Calculated properties

crystal  space group  method  remark  energy of mixing from SnPbGe3Si3 and SnPbC3Si3 in the Pm structure [meV/atom]
SnPbGe2CSi3  Pm  LDA  doubtful: the cell and its end members may not have kept one structure  97.93